DFT results

formula & system & method & remark & segregation energy relative to the equivalent site in bulk CoSi$_{2}$ (negative if bound), most stable site [eV] \\
\hline
Cl at the Co site of the Σ9 (221) symmetric tilt grain boundary about [1$\bar{1}$0] in fluorite CoSi$_{2}$ & 0.79 solute atoms per nm² & r²SCAN & not checked against measurements; the solute's site lies off the boundary plane & 0.02 \\